First-principles data

| Crystal | System | Method | Remark | Log10 of the rate constant of crossing the barrier in s⁻¹ (from the adsorbed state, 100 °C) | Log10 of the rate constant of crossing the barrier in s⁻¹ (from the adsorbed state, 200 °C) | Log10 of the rate constant of crossing the barrier in s⁻¹ (from the adsorbed state, 300 °C) | Log10 of the rate constant of crossing the barrier in s⁻¹ (from the adsorbed state, 400 °C) |
|---|---|---|---|---|---|---|---|
| α-cristobalite SiO2(101) surface with 4.9 single silanol groups/nm² | reaction In-O-H* + Sn(NMe2)4 → In-O-Sn(NMe2)3* + HNMe2 (next cycle's ligand exchange; following O-H* + InMe3 → O-InMe2* + CH4 and then O-InMe2* + H2O → O-InMe(OH)* + CH4 and then O-InMe(OH)* + H2O → O-In(OH)2* + CH4; the grafted In is bonded to one O and one OH of the surface), periodic cell with a 1.63 nm² cross section | transition-state theory on RPBE//r²SCAN+rVV10 | r2SCAN+rVV10 missed its lab check on barriers; a barrierless path may exist; a higher saddle may lie on the way; a lower path may exist; the starting surface has a lower form | 8.9 | 9.8 | 10.4 | 10.8 |